Formula & Space group & Theory & Remark & Top optical phonon [cm⁻¹] \\
\hline
RaPb2Cl6 & Immm & r2SCAN+rVV10 & without LO-TO splitting & 202 \\
trigonal ordered Na$_{0.25}$Li$_{0.75}$I & No. 156 & r2SCAN+rVV10 & without LO-TO splitting & 352 \\